{"formula": "MoTaTi₂C₃", "sg": "P-1", "case": "P-1 atomic arrangement with 60% mixed pairs", "xc": "LDA", "remark": "doubtful: it includes the strain energy of another functional's geometry", "formation energy from the elements [eV per atom]": -0.69}
{"formula": "SnZnMg₂O₄", "sg": "C2/m", "xc": "GGA-PBEsol", "remark": "doubtful: it relaxed to a cell whose proportions differ from the given one's by over 8%", "formation energy from the elements [eV per atom]": -1.84}
{"formula": "CaH₂S₂", "sg": "P-3m1", "xc": "LDA", "remark": "doubtful: it includes the strain energy of another functional's geometry", "formation energy from the elements [eV per atom]": -1.04}
{"formula": "Cd₂HgMgTe₄", "sg": "R3m", "xc": "r²SCAN", "formation energy from the elements [eV per atom]": -0.59}